First-principles data

RuAsP [Pmn21], (100) surface, 4.4 Å film
functional: DFT-PBEsol
work function: 4.63 eV